{"compound": "BO", "space_group": "#71", "method": "r2SCAN meta-GGA", "ρ [g/cm3]": 1.85, "energy relative to the most stable decomposition products [meV per atom]": 240, "cohesive energy [eV per atom]": 6.39}